Computed values

Pb4CdS3Se2 in I4mm | HSE | energy of formation -0.57 eV per atom